Calculated properties

Task: estimate the LAK result for 3C-silicon carbide (F$\bar{4}$3m, cubic) (remark: doubtful: it includes the strain energy of another functional's geometry).
Answer: total energy with respect to the R3m structure -0.30 meV/atom